Computed values

Compound & System & Method & Remark & Hirshfeld spin moment of Ga [μ_B] & M$_{tot}$ [μ_B] \\
\hline
one Ga atom on a free-standing pristine MoS$_{2}$ monolayer with the trigonal prismatic 1H structure & where it lands & r2SCAN+rVV10 & the spin state depends on the k-mesh & 0.00 & 1 \\
one Ga atom on free-standing monolayer 1T-HfS2 with two S vacancies, one in each face and as close as they can be & where it lands & r2SCAN+rVV10 & the spin state depends on the k-mesh & 0.15 & 3 \\